Formula & Space group & Case & Functional & Remark & Result \\
\hline
gaseous AcOEt & - & name: ethyl acetate & ωB97M-V//ωB97X-D3(BJ) & - & O 2p share of the orbital emptied by vertical ionization 85 %; C 2p share of the orbital emptied by vertical ionization 10 %; root-mean-square radius of the orbital emptied by vertical ionization 1.4 Å \\
gas-phase reaction Si(NEtMe)4 → Si(NEtMe)3 + NEtMe & - & - & a collision-limit estimate on PBE0-D3(BJ) & not checked against measurements & log10 of an upper bound on the high-pressure rate constant in s⁻¹ (200 °C) -21.9; log10 of an upper bound on the high-pressure rate constant in s⁻¹ (300 °C) -14.5; log10 of an upper bound on the high-pressure rate constant in s⁻¹ (400 °C) -9.2 \\
the gas-phase reaction ZnCl(NHtBu) → ZnCl(NH2) + Me2C=CH2 & - & - & PBE0-D3(BJ) & not checked against measurements & reaction enthalpy at 298 K 68.1 kJ/mol; reaction entropy at 298 K and 1 bar 171 J/(mol K) \\
an isolated pair of neutral Ni and Ru atoms & - & lowest electronic state found, relative to the separate atoms & scalar-relativistic LDA & not checked against measurements & interaction energy (0.7 Å apart) 545.7 eV; interaction energy (0.8 Å apart) 308.2 eV; interaction energy (0.9 Å apart) 180.6 eV; interaction energy (1 Å apart) 107.2 eV; interaction energy (1.1 Å apart) 63.16 eV; interaction energy (1.2 Å apart) 36.24 eV \\
bixbyite In2O3 & Ia-3 & vacancy of In, charge -3, on the In site with 6 O at 2.18 Å, atom: O with 3 In at 2.04 to 2.13 Å, 2.5 Å from the defect & r2SCAN ΔSCF & such values missed their lab check & core-level O 1s binding-energy shift (relative to the perfect crystal) -1.77 eV; initial-state part of the O 1s shift (relative to the perfect crystal) -1.87 eV; final-state (screening) part of the O 1s shift (relative to the perfect crystal) 0.10 eV \\
Ru(0001) fully covered with fcc-site H & - & C atom (in C5H9N2, which has no bond to the surface; bonded to H and 2 N) of reacted 1,3-dimethylimidazol-2-ylidene (turned into C5H9N2 (with H from the slab, with no bond to the surface)), coverage = 0.99/nm2 & r2SCAN ΔSCF on r2SCAN+rVV10 geometries & its lab check passed, but had no case like this; other products may be lower; a charge-transfer final state, so the main line may lie higher & core-level C 1s binding energy (from the Fermi level, calibrated to one measured line) 286.98 eV \\
RhAl & Pm-3m & free-standing 0.96 nm diameter [111] nanowire, 28 atoms per repeat, as Al14Rh14, 300 K, current along the wire, by projection on atomic spheres & r²SCAN & - & share of the ballistic conductance (on the undercoordinated atoms) 82.0 % \\
unsupported 5-cation-layer (111) slab cleaved from ferroelectric o-HfO₂ (Pca21) & - & polar axis along c, 3 H₂O adsorbed on each surface and 1 H⁺ transferred from the positive to the negative surface per 45 Å² cell & r2SCAN+rVV10 & not checked against measurements & surface energy (mean of both faces, relative to the crystal and free H2O at 0 K) 0.08 J/m²; energy relative to the bulk monoclinic (P21/c) phase and free H2O at 0 K 68.1 meV per cation; energy of the crystal that it was cut from relative to the bulk monoclinic (P21/c) phase 44.8 meV per cation; energy change from the bare film (per cell, taking up H2O, negative if favorable) -9.419 eV \\
low-k organosilicate glass (SiCOH) with a 1:3 CH3:Si ratio (Si₃₀C₁₀O₅₅H₃₀ supercell) & - & reaction Si-O + HF → Si-F + H-O of one molecule with one Si-O bond, representative scissile bond of 1.6 Å, attacked Si center 4-fold coordinated by O, departing O 2-fold by Si with a bond angle of 164° & PBE0-D3(BJ) on r2SCAN+rVV10 geometries & not checked against measurements; the glass is a bond-switching model & energy of the molecule beside the bond before it reacts (relative to the free gas and the empty glass) -0.35 eV \\
OsAl & Pm-3m & carbon interstitial (Cᵢ), energetically preferred site, C with 2 Al and 4 Os neighbors, CH₄ as the C source, H₂ released & PBEsol on rescaled r2SCAN geometries & not checked against measurements & solution energy (without zero-point energy) 2.87 eV; solution energy (with zero-point energy from r2SCAN) 2.34 eV \\
gaseous TiF(NH2) & - & name: amidofluorotitanium & binary-encounter-Bethe (BEB) theory on Hartree-Fock orbitals with an ωB97M-V threshold & not checked against measurements; Hartree-Fock's electronic state may differ from DFT's & electron-impact ionization rate coefficient (Maxwellian electrons, kT = 2 eV) 4.2e-16 m³/s; electron-impact ionization rate coefficient (Maxwellian electrons, kT = 3 eV) 2.2e-15 m³/s; electron-impact ionization rate coefficient (Maxwellian electrons, kT = 5 eV) 1.1e-14 m³/s; electron-impact ionization rate coefficient (Maxwellian electrons, kT = 10 eV) 5e-14 m³/s \\
amorphous oxide of In and Zn in the atomic ratio 2:1 & - & O atom (bonded to 3 In and 1 Zn; 2.79 Å from the defect) at interstitial H (charge -1; as H on metal; nearest metals In at 1.8 Å, In at 1.9 Å, Zn at 2.9 Å, In at 3.0 Å and Zn at 3.4 Å) & LAK on r2SCAN geometries & such values missed their lab check; a learned potential made the glass; usually not the lowest form at this charge & quadrupole coupling C_Q of ¹⁷O -2.72 MHz \\
amorphous In-Ga-Zn oxide (In:Ga:Zn = 10:1:1) & - & In atom (bonded to 6 O; 3.98 Å from the defect) at interstitial H (charge -1; as a hydroxyl; nearest metals Zn at 2.5 Å, In at 2.6 Å, In at 2.7 Å, In at 3.4 Å and In at 3.6 Å) & LAK on r2SCAN geometries & such values missed their lab check, which had only other elements; a learned potential made the glass; it may ionize in a larger cell; metals trap two of the electrons, and in HSE06 such forms are almost never as stable as charge +1; includes a lasting rearrangement of the glass & quadrupole coupling C_Q of ¹¹⁵In -250 MHz \\
Cu(100), with half a layer of Cl in fourfold hollows (c(2×2)) & - & reaction Cl* + BuSH → SBu* + HCl (BuSH = butanethiol), 1.01 nm² cell, gas at 10 Pa & transition-state theory on rev-vdW-DF2//r2SCAN+rVV10 & not checked against measurements & Arrhenius activation energy of desorption of the gaseous product (250 °C) 0.19 eV; log10 of the rate constant of desorption of the gaseous product in s⁻¹ (250 °C) 12.4 \\
WSi2 & - & step along [1-10] on the (110) surface, C11b structure, unreconstructed, one layer high, from the vicinal (2 2 -1) surface with terraces 15.6 Å wide, lowest-energy edge termination in PBEsol at midway chemical potentials, whose least coordinated atom is Si with 5 neighbours, with 1 more Si atom per period than the crystal and its terraces would have, mean over the Si atoms with 8 neighbours within 3.13 Å & PBEsol & - & outward displacement from the bulk site (normal to the vicinal surface) 0.04 Å; mean change in its bond lengths from the bulk 0.4 % \\
amorphous oxide of In and Zn in the atomic ratio 1:2 & - & O atom (bonded to 4 Zn at 1.90 to 2.00 Å), quenched sample no. 1, free of defects & r2SCAN with semicore states & such values missed their lab check; a learned potential made the glass & quadrupole coupling C_Q of ¹⁷O -1.77 MHz \\